Simulation summary

- non-crystalline Al2O3 with 7.2 surface OH groups per square nanometer, HCOOH adsorbed, 1.11 nm² periodic slab model: transition-state theory on HSE06-D3(BJ)//r²SCAN+rVV10 (remark: not checked against measurements; includes a surface proton's move; one patch of a glass that a learned potential made; the slab has a lower form) Arrhenius activation energy of molecular desorption at 250 °C 1.20 eV, 150 °C rate constant for desorption as the intact molecule, as log10(k/s⁻¹) 3.2, 250 °C rate constant for desorption as the intact molecule, as log10(k/s⁻¹) 6.0, 350 °C rate constant for desorption as the intact molecule, as log10(k/s⁻¹) 7.8, 450 °C rate constant for desorption as the intact molecule, as log10(k/s⁻¹) 9.2
- bare Mo(110) slab, tricarbonyl(cycloheptatriene)molybdenum adsorbed on a full inhibitor layer of pyridine (bound by pyridine → C5H4N* + ½ H2; 4.6 per nm²), 1.54 nm² periodic slab model: transition-state theory on optB88-vdW//r²SCAN+rVV10 (remark: not checked against measurements; with estimated vibrations) Arrhenius activation energy of molecular desorption at 250 °C 0.62 eV, 150 °C rate constant for desorption as the intact molecule, as log10(k/s⁻¹) 10.5, 250 °C rate constant for desorption as the intact molecule, as log10(k/s⁻¹) 12.0, 350 °C rate constant for desorption as the intact molecule, as log10(k/s⁻¹) 12.9
- amorphous SiO2 with 4.1 OH per nm², MoCl5 adsorbed on a full inhibitor layer of HCOOH (bound by HCOOH + OH* → CHO2* + H2O; 4.1 per nm²), less one molecule per cell,, 1.45 nm² cell: transition-state theory on optB88-vdW//r²SCAN+rVV10 (remark: not checked against measurements; one patch of a glass that a learned potential made; the slab has a lower form; with estimated vibrations) Arrhenius activation energy of molecular desorption at 400 °C 1.05 eV, 250 °C rate constant for desorption as the intact molecule, as log10(k/s⁻¹) 8.0, 400 °C rate constant for desorption as the intact molecule, as log10(k/s⁻¹) 10.2, 550 °C rate constant for desorption as the intact molecule, as log10(k/s⁻¹) 11.6
- β-Si3N4(0001) with 6.0 OH and 6.0 NH per nm², bis(acetylacetonato)dioxomolybdenum adsorbed, 1.50 nm² cell: transition-state theory on rev-vdW-DF2//r²SCAN+rVV10 (remark: not checked against measurements; the slab has a lower form) Arrhenius activation energy of molecular desorption at 250 °C 1.12 eV, 150 °C rate constant for desorption as the intact molecule, as log10(k/s⁻¹) 6.2, 250 °C rate constant for desorption as the intact molecule, as log10(k/s⁻¹) 8.7, 350 °C rate constant for desorption as the intact molecule, as log10(k/s⁻¹) 10.4, 450 °C rate constant for desorption as the intact molecule, as log10(k/s⁻¹) 11.7
- bare Ru(0001), RuO4 adsorbed on a full inhibitor layer of benzotriazole (bound by benzotriazole → C6H5N3*; 1.9 per nm²), less one molecule per cell,, 1.57 nm² cell: transition-state theory on rev-vdW-DF2//r²SCAN+rVV10 (remark: not checked against measurements; its electronic state is in doubt; with estimated vibrations) Arrhenius activation energy of molecular desorption at 250 °C 3.88 eV, 150 °C rate constant for desorption as the intact molecule, as log10(k/s⁻¹) -28.5, 250 °C rate constant for desorption as the intact molecule, as log10(k/s⁻¹) -19.6, 350 °C rate constant for desorption as the intact molecule, as log10(k/s⁻¹) -13.6
- amorphous HfO2 with 6.7 OH per nm², H2O adsorbed on a full inhibitor layer of (dimethylamino)trimethylsilane (bound by SiMe3(NMe2) + H* → SiC3H9* + C2H7N; 2.5 per nm²), 1.19 nm² cell: transition-state theory on optB88-vdW//r²SCAN+rVV10 (remark: r2SCAN+rVV10 missed its lab check on layers' densities and losses; one patch of a glass that a learned potential made) Arrhenius activation energy of molecular desorption at 250 °C 0.84 eV, 150 °C rate constant for desorption as the intact molecule, as log10(k/s⁻¹) 6.5, 250 °C rate constant for desorption as the intact molecule, as log10(k/s⁻¹) 8.4, 350 °C rate constant for desorption as the intact molecule, as log10(k/s⁻¹) 9.7, 450 °C rate constant for desorption as the intact molecule, as log10(k/s⁻¹) 10.6
- TiN(100) (clean surface), dicarbonyl(methylcyclopentadienyl)(nitrosyl)molybdenum adsorbed, 1.16 nm² periodic slab model: transition-state theory on r²SCAN+rVV10 (remark: not checked against measurements) Arrhenius activation energy of molecular desorption at 250 °C 2.91 eV, log10 of the prefactor of molecular desorption in s⁻¹ at 250 °C 20.6, 150 °C rate constant for desorption as the intact molecule, as log10(k/s⁻¹) -14.1, 250 °C rate constant for desorption as the intact molecule, as log10(k/s⁻¹) -7.4, 350 °C rate constant for desorption as the intact molecule, as log10(k/s⁻¹) -2.9, 450 °C rate constant for desorption as the intact molecule, as log10(k/s⁻¹) 0.3
- bare W(110), Mo(CO)6 adsorbed on a full inhibitor layer of 3-hexyne (bound by hexyne → C6H9* + ½ H2; 3.4 per nm²), less one molecule per cell,, 1.48 nm² cell: transition-state theory on rev-vdW-DF2//r²SCAN+rVV10 (remark: not checked against measurements; the adsorbed molecule has taken so much charge that it has all but reacted; with estimated vibrations) Arrhenius activation energy of molecular desorption at 250 °C 3.41 eV, 150 °C rate constant for desorption as the intact molecule, as log10(k/s⁻¹) -21.2, 250 °C rate constant for desorption as the intact molecule, as log10(k/s⁻¹) -13.4, 350 °C rate constant for desorption as the intact molecule, as log10(k/s⁻¹) -8.1
- amorphous Ta2O5 with 4.7 OH per nm², MoO2Cl2 adsorbed on a full inhibitor layer of (dimethylamino)trimethylsilane (bound by SiMe3(NMe2) + H* → SiC3H9* + C2H7N; 3.9 per nm²), less one molecule per cell,, 1.27 nm² cell: transition-state theory on HSE06-D3(BJ)//r²SCAN+rVV10 (remark: not checked against measurements; one patch of a glass that a learned potential made; the slab has a lower form; with estimated vibrations) Arrhenius activation energy of molecular desorption at 400 °C 0.89 eV, 250 °C rate constant for desorption as the intact molecule, as log10(k/s⁻¹) 8.9, 400 °C rate constant for desorption as the intact molecule, as log10(k/s⁻¹) 10.8, 550 °C rate constant for desorption as the intact molecule, as log10(k/s⁻¹) 12.0
- bare Pt(111) slab, MoCl5 adsorbed on a full inhibitor layer of aniline (bound by aniline → aniline*; 1.8 per nm²), 1.67 nm² periodic slab model: transition-state theory on optB88-vdW//r²SCAN+rVV10 (remark: not checked against measurements; with estimated vibrations) Arrhenius activation energy of molecular desorption at 400 °C 2.19 eV, 250 °C rate constant for desorption as the intact molecule, as log10(k/s⁻¹) -2.9, 400 °C rate constant for desorption as the intact molecule, as log10(k/s⁻¹) 1.8, 550 °C rate constant for desorption as the intact molecule, as log10(k/s⁻¹) 4.8
- hydroxylated (-111) surface of monoclinic ZrO2, with 4.5 bridging OH groups per nm², butanethiol adsorbed, 1.33 nm² periodic slab model: transition-state theory on rev-vdW-DF2//r²SCAN+rVV10 (remark: not checked against measurements; includes a rearrangement of the surface) Arrhenius activation energy of molecular desorption at 250 °C 0.92 eV, 150 °C rate constant for desorption as the intact molecule, as log10(k/s⁻¹) 6.8, 250 °C rate constant for desorption as the intact molecule, as log10(k/s⁻¹) 8.9, 350 °C rate constant for desorption as the intact molecule, as log10(k/s⁻¹) 10.3, 450 °C rate constant for desorption as the intact molecule, as log10(k/s⁻¹) 11.3
- bare Cu(111) slab, RuO4 adsorbed on a full inhibitor layer of 2,2,6,6-tetramethyl-3,5-heptanedione (enol) (bound by Hthd → C11H19O2* + ½ H2; 1.3 per nm²), less one molecule per cell,, 1.48 nm² periodic slab model: transition-state theory on rev-vdW-DF2//r²SCAN+rVV10 (remark: not checked against measurements; a better pose may have been missed; the inhibitors move aside, over an unknown barrier; with estimated vibrations) Arrhenius activation energy of molecular desorption at 250 °C 2.89 eV, 150 °C rate constant for desorption as the intact molecule, as log10(k/s⁻¹) -17.4, 250 °C rate constant for desorption as the intact molecule, as log10(k/s⁻¹) -10.8, 350 °C rate constant for desorption as the intact molecule, as log10(k/s⁻¹) -6.4